First-principles data

At the r2SCAN+rVV10 level, the SrAg5(0001) (P6/mmm)/lead sulfide (100) (Fm-3m) interface shows a shortest film–substrate distance of 2.66 Å and an interfacial dipole of -0.0470 eV.
According to r²SCAN, Y3Rh2Cd3 (P-62m) has a G-modulus of 29 GPa and a Young's modulus E of 78 GPa.
According to r2SCAN+rVV10, the technetium(0001) (P63/mmc)/Zn2PN3(100) (Cmc21) interface has a shortest film–substrate distance of 2.23 Å and an interfacial dipole of 0.706 eV.
At the r2SCAN+rVV10 level, the HgCdTe2(100) (P-4m2) [zincblende (110)]/ceria(110) (Fm-3m) interface shows a work of separation W_sep of 0.545 J/m^2, a shortest film–substrate distance of 2.22 Å and an interfacial dipole of 1.79 eV.
According to r2SCAN+rVV10 with HSE06 band edges, a tin monosulfide/platinum diselenide van der Waals heterostructure has a conduction band offset E_c(top layer) − E_c(bottom layer) of 0.899 eV.
At the r²SCAN level, TiTaSi (Fddd) shows a volume of 16 Å^3/atom.
At the r2SCAN+rVV10 with HSE06 band edges level, the gold(110) (Fm-3m)/La2TiO5(100) (Pnma) interface (remark: this method failed a lab check: a barrier's change between two metals on one substrate) shows an n-type barrier height of 2.45 eV and a p-type barrier height of 2.65 eV.
At the r2SCAN+rVV10 with HSE06 band edges level, ScPdSb(100) (F-43m) on top of barium titanate (100) (P4mm) shows a valence band offset E_v(film) − E_v(substrate) of 3.53 eV and a conduction band offset E_c(film) − E_c(substrate) of 0.643 eV.
At the r2SCAN+rVV10 level, the YPt3(111) (Pm-3m)/indium(101) (I4/mmm) interface shows a work of separation W_sep of 2.60 J/m^2, a shortest film–substrate distance of 2.72 Å and a contact potential difference Φ(film) − Φ(substrate) of 0.416 eV.
At the r2SCAN+rVV10 with HSE06 band edges level, I4/mmm TiAl3(101) on Pbam Ca2SnO4(010) (remark: this method failed a lab check: a barrier's change between two metals on one substrate) shows an n-type barrier height of 0.404 eV and a p-type barrier height of 4.07 eV.
According to r2SCAN+rVV10, the radium(100) (Im-3m)/tungsten(100) (Im-3m) interface, coincidence cell 3 has a work of separation W_sep of 1.46 J/m^2, a shortest film–substrate distance of 3.08 Å and a contact potential difference Φ(film) − Φ(substrate) of -2.08 eV.
At the r2SCAN+rVV10 level, the boron suboxide (10-11) (R-3m)/chromia(10-11) (R-3c) interface, coincidence cell 2 shows a work of separation W_sep of 3.49 J/m^2, a shortest film–substrate distance of 1.45 Å and an interfacial dipole of 1.55 eV.
At the HSE06 with r2SCAN's spin-orbit shift level, a boron nitride/zirconium nitride chloride van der Waals heterostructure shows a theoretical energy gap of the bottom layer of 2.88 eV and a theoretical energy gap of the top layer of 5.65 eV.
According to r2SCAN+rVV10 with HSE06 band edges, antimony telluride (0001) (R-3m) on top of lutetium tantalate (010) (P2/c) has a valence band offset E_v(film) − E_v(substrate) of 3.87 eV and a conduction band offset E_c(film) − E_c(substrate) of -1.62 eV.
According to r2SCAN+rVV10, the Ti4O5(101) (I4/m)/Ti2Se(010) (Pnnm) interface has a work of separation W_sep of 2.90 J/m^2, a shortest film–substrate distance of 2.09 Å and a contact potential difference Φ(film) − Φ(substrate) of -0.424 eV.
At the r2SCAN+rVV10 with HSE06 band edges level, MgTe2O5(001) (Pbcn) on top of indium phosphide (110) (F-43m) shows a valence band offset E_v(film) − E_v(substrate) of -0.184 eV and a conduction band offset E_c(film) − E_c(substrate) of 1.71 eV.
According to r2SCAN+rVV10 with HSE06 band edges, iridium triarsenide (110) (Im-3) on top of titanium nickel tin (110) (F-43m) has a valence band offset E_v(film) − E_v(substrate) of 0.822 eV and a conduction band offset E_c(film) − E_c(substrate) of 0.955 eV.
At the r2SCAN+rVV10 level, the ditantalum boride (001) (I4/mcm)/InGaO3(11-20) (P63/mmc) interface (remark: this method failed a lab check: work of separation) shows a work of separation W_sep of 3.29 J/m^2.
According to r2SCAN+rVV10, the molybdenum(111) (Im-3m)/cobalt disilicide (111) (Fm-3m) interface has a work of separation W_sep of 3.97 J/m^2, a shortest film–substrate distance of 2.33 Å and a contact potential difference Φ(film) − Φ(substrate) of -1.22 eV.
At the r2SCAN+rVV10 with HSE06 band edges level, I4/mmm TiAl3(112) on Pmc21 AlInN2(010) [wurtzite (10-10)] (remark: this method failed a lab check: a barrier's change between two metals on one substrate) shows an n-type barrier height of 0.344 eV and a p-type barrier height of 2.17 eV.
According to r2SCAN+rVV10, the scandium monosilicide (001) (Cmcm)/tantalum(V) nitride (001) (Cmcm) interface has a shortest film–substrate distance of 2.13 Å and an interfacial dipole of -0.0428 eV.
According to r²SCAN, the (-111) surface of Hf3SnO8 (P1) has a specific surface energy of 1.4 J/m^2.
At the r2SCAN+rVV10 level, Fm-3m LiBr(100) on Fm-3m MgSe(100) shows a work of separation W_sep of 0.693 J/m^2, a shortest film–substrate distance of 2.66 Å and an interfacial dipole of -0.543 eV.
According to r2SCAN+rVV10 with HSE06 band edges, rubidium fluoride (100) (Fm-3m) on top of sodium lutetium sulfide (10-14) (R-3m) has a valence band offset E_v(film) − E_v(substrate) of -4.67 eV and a conduction band offset E_c(film) − E_c(substrate) of -0.179 eV.